DFT-r2SCAN run on NiRuIr (Ama2) finished: formation energy per atom = 0.03 eV per atom
DFT-r2SCAN run on orthorhombic Sr₂Sb₂O₅ (Pnma) finished: bulk modulus divided by modulus of rigidity = 1.77, longitudinal sound velocity vL = 4.13 km/s, vt = 2.34 km/s, average speed of sound = 2.61 km/s, θ_Debye = 294 K, lower limit of lattice thermal conductivity = 0.71 W/(m·K)
DFT-r2SCAN run on Y2NiIr (P21/m) finished: DOS(EF) = 0.51 per eV per atom
DFT-HSE06 run on Cu2TeCl6 (R-3) finished: calculated smallest direct gap = 2.79 eV, bandgap calculated with spin–orbit coupling (SOC) = 2.29 eV, calculated direct band gap with SOC = 2.46 eV
DFT-r2SCAN run on MgPt5Al2 (I4/mmm) finished: volume = 14.8 A^3/atom
DFT-r2SCAN run on Sr3GaAlSn2 (Imm2) finished: avg. Bader charge (Sr) = 1.35 e, avg. Bader charge (Ga) = -1.17 e, avg. Bader charge (Al) = 0.62 e, avg. Bader charge (Sn) = -1.75 e
r2SCAN+U+rVV10 run on triclinic CuTlLiBr₄ (P-1) finished: Li-site Vzz = 0.055 ×10²¹ V/m², EFG asymmetry parameter η at the Li site = 0.68, modulus of the lithium nuclear quadrupole coupling e²Qq/h = 0.053 MHz, frequency of the uppermost Li NQR line = 0.029 MHz, Tl-site Vzz = 5.14 ×10²¹ V/m², EFG asymmetry parameter η at the Tl site = 0.64
DFT-r2SCAN run on Ca5PdO6 (C2/m) finished: energy above the convex hull = 86 meV/atom, E_coh = 5.35 eV per atom, density = 4.19 g/cc